Calculated properties

kesterite Ag₂CdSnSe₄, (100) face / the study of adsorption in HSE06+D4 (starting from r2SCAN+rVV10's structures) / adsorption energy of S by HSE06+D4: -0.40 eV / adsorption energy of O less that of S by HSE06+D4: 1.92 eV
Cu3As (I4/mmm), (101) surface / the study of adsorption in HSE06+D4 (starting from r2SCAN's structures) / adsorption energy of S by HSE06+D4: -0.54 eV
RaTe (Fm3̄m), (100) face / the study of adsorption in HSE06+D4 (starting from r2SCAN+rVV10's structures) / adsorption energy of S by HSE06+D4: 0.16 eV
Ba3GaN3 (P63/m), (0001) surface / the study of adsorption in HSE06+D4 (starting from r2SCAN+rVV10's structures) / adsorption energy of S by HSE06+D4: -1.47 eV